First-principles data

We ran r²SCAN on ZnHfRuO6 (space group P2/c) and found that its mean atomic volume is 11.2 Å³/atom.

We ran r²SCAN on Dy2 Ge1 O6 Pd1 (space group C2/c) and found that its enthalpy of formation is -2.65 eV per atom.

We ran r²SCAN+rVV10 on In1 Ni2 Sb3 (space group P-6m2) and found that its mean atomic volume is 20.9 Å³/atom.

We ran r²SCAN+rVV10 on MnAuNbS4 (space group P3m1) (remark: the magnetic order is undecided) and found that its max. atomic moment is 3.29 μB, its saturation magnetic polarisation J_s is 0.08 T, its unsigned degree of spin polarisation at E_F is 33 % and its energy of the lowest non-ferromagnetic order relative to the ferromagnetic state is 0.0 meV per magnetic atom.

When Mn1 O3 (space group Ama2) is calculated with r²SCAN, the enthalpy of formation is -1.13 eV per atom.

When Cu2 Nd2 O5 (space group Pbam) is calculated with r²SCAN, the rigidity modulus is 62 GPa and the elastic modulus is 163 GPa.

When Ge1 Mg1 P4 Sc2 (space group P3m1) is calculated with r²SCAN+rVV10, the mean atomic volume is 20.3 Å³/atom.

When Te2S3 (space group P1) is calculated with r²SCAN+rVV10, the total magnetic moment per atom is 0.00 μB/atom.

We ran r²SCAN on Ge1 N4 Zr2 (space group P2₁/m) and found that its ρ_calc is 5.79 g/cm3, its E_hull (compound itself excluded from the hull) is 8 meV/atom and its E_coh is 6.17 eV per atom.

We ran r²SCAN+U, by a search for non-collinear orders on LiMnFeO3 (space group Cm) and found that its net magnetisation with non-collinear spins allowed is 0.00 μB per formula unit.

When the (101) facet of Be1 Na2 O2 (space group I-42d) is calculated with r²SCAN, the surface energy σ is 0.29 J m-2.

We ran r²SCAN on the (001) surface of Mn4Rh2AlGe (space group I4mm) and found that its surface energy σ is 1.32 J m-2.

We ran r²SCAN+U+rVV10 on Co2 Ni1 O6 Sn1 (space group R3) and found that its enthalpy of formation is -1.38 eV per atom.

We ran r²SCAN+rVV10 on In2 Pt1 Rh3 Sb2 (space group Pm) and found that its mean atomic volume is 18.7 Å³/atom.

When As4 Ga5 P1 (space group C222₁) is calculated with r²SCAN+rVV10, the mean atomic volume is 22.0 Å³/atom.

We ran r²SCAN on Al1 N1 Zn1 (space group P6₃/mmc) and found that its enthalpy of formation is -0.76 eV per atom.

When Mo1 O6 W1 (space group I2₁2₁2₁) is calculated with HSE06, the calculated smallest direct band-gap energy E_g,dir is 4.00 eV, the ρ_calc is 4.67 g/cm3 and the E_hull (compound itself excluded from the hull) is 29 meV/atom.

We ran r²SCAN+rVV10 on Ge1 O7 Ru2 (space group C222₁) and found that its max. atomic moment is 1.06 μB, its saturation magnetic polarisation J_s is 0.00 T and its unsigned degree of spin polarisation at E_F is 0.00 %.

We ran r²SCAN on Zr4C3 (space group R-3m) and found that its enthalpy of formation is -0.90 eV per atom.

When Li6MgI8 (space group Fm-3m) is calculated with HSE06, the calculated smallest direct band-gap energy E_g,dir is 4.49 eV and the calculated electronic band gap E_g with SOC included is 4.12 eV.

When the (10-10) facet of Al1 Mn3 Ti2 (space group P6₃/mmc) (without spin polarization) is calculated with PBEsol, the work function Φ is 4.04 eV.

We ran r²SCAN on Nb3Pd4C3 (space group Pbcm) and found that its mean atomic volume is 12.8 Å³/atom.

When B1 Be2 Li1 O4 (space group Pmn2₁) is calculated with r²SCAN, the ρ_calc is 2.96 g/cm3, the E_hull (compound itself excluded from the hull) is 7 meV/atom and the E_coh is 6.10 eV per atom.

We ran r²SCAN on the (311) facet of Ag1 Cr4 In1 Se8 (space group F-43m) and found that its surface energy σ is 0.60 J m-2.